Simulation summary

| compound | space group | system | functional | remark | result | observed |
|---|---|---|---|---|---|---|
| Ga₃As₂P(100) slab | I-4m2 | slab thickness = 8.0 Å | DFT-LDA | - | valence band maximum below the vacuum level 5.24 eV | - |
| wurtzite BP(11-20) slab | - | slab thickness = 14.4 Å | LAK | doubtful: it includes the strain energy of another functional's geometry | surface energy γ 1.70 J/m2 | - |
| Tl₂VCS(11-20) slab | P-6m2 | slab thickness = 6.8 Å | PW91 | doubtful | net magnetic moment μ 0.17 μB per atom | - |
| GaAlNP | P3m1 | Pb dopant on a Ga site (Pb_Ga), 1 out of 9 | rSCAN | doubtful: it includes the strain energy of another functional's geometry | ΔE_sub 1.54 eV | - |
| WTiO₄(100) slab | I-4m2 | slab thickness = 7.8 Å | r²SCAN | - | computed energy gap 0.00 eV | - |
| GeSi₅N₈ | Pm | neutral N vacancy (V_N) (site 1 of 8), 28-atom supercell, referenced to the pure elements | GGA-PBE | doubtful: it includes the strain energy of another functional's geometry | formation enthalpy 5.01 eV | - |
| Ni₃Al₄ | P-1 | neutral Ni antisite on the Al site (Ni_Al) (site 2 of 2), supercell size: 35 atoms, chemical potential limit: Al-rich | PET-OMAD-S (machine-learned potential) | - | formation enthalpy 2.56 eV | - |
| AlSb(110) slab | - | slab thickness = 8.7 Å | GGA-PBEsol | - | conduction band minimum below the vacuum level 4.25 eV | electron affinity = 3.65 eV (single crystal, (110) face, photoelectric threshold minus gap) |
| Mg2Pb | Fm-3m | (111) surface, 8.0 Å film | GGA-PBE | - | conduction band minimum below the vacuum level 3.41 eV | - |
| TaRu2Al | P4/mmm | - | DFT-LDA | - | N(E) within ~0.2 eV of E_F 0.235 states/eV per atom; Fermi velocity averaged over the Fermi surface 4.839 10⁵ m/s | - |
| Ba2NaOsO6 | Fm-3m | - | GGA-PBE | doubtful | N(E) within ~0.4 eV of E_F 0.408 states/eV per atom; near-E_F spin polarization 18.00 %; largest on-site spin moment 0.135 Bohr magnetons | - |
| TiSi3C4 | P3m1 | N substituting for C (site 4 of 4), 1 in 16 | DFT-LDA | - | cell length a 3.102 Å; lattice parameter c 10.32 Å; average of the 4 shortest interatomic distances from the doping site 1.942 Å; relative change in mean atomic volume -0.514 % | - |
| Na₂SnSe₃ | P-1 | - | GGA-PBEsol | - | E_form -0.73 eV/atom | - |
| Nb₂WTa₂ | Fmm2 | - | r²SCAN | - | cell length a 3.264 Å; cell length b 4.654 Å; lattice parameter c 23.10 Å; ρ 13.85 g cm⁻³; mean distance to the closest neighbouring atom 2.793 Å; average distance from Ta to its 8 nearest neighbors 2.842 Å | - |
| antifluorite K₂S | - | - | HSEsol | - | computed energy gap 3.23 eV | - |
| SrCaZrTiO₆ | I-4 | - | r2SCANh | doubtful: it includes the strain energy of another functional's geometry | alloy formation enthalpy from the I4/m parent compounds Sr₂ZrTiO₆ and Ca₂ZrTiO₆ 3.257 meV atom⁻¹ | - |